First-principles data

formula; theory; remark; result
Pd(111) (Fm3̄m)/Sr₂SnS₄(010) (Ama2); r2SCAN+rVV10 with HSE06 band edges; this method failed a lab check: a barrier's change between two metals on one substrate; "electron Schottky barrier 1.28 eV; hole Schottky barrier 2.31 eV"
interface between Pd(001) and bixbyite-structured Sc₂O₃(110); r2SCAN+rVV10 with HSE06 band edges; -; electron Schottky barrier 3.01 eV
film of Ca₂N on GaN(101̄0); r2SCAN with HSE06 band edges; this method failed its lab check; "electron Schottky barrier 1.16 eV; hole Schottky barrier 1.99 eV"
R-3m Bi(01-12) on F-43m NbRuSb(110); r2SCAN+rVV10 with HSE06 band edges; this method failed a lab check: a barrier's change between two metals on one substrate; "electron Schottky barrier 0.29 eV; hole Schottky barrier 0.70 eV"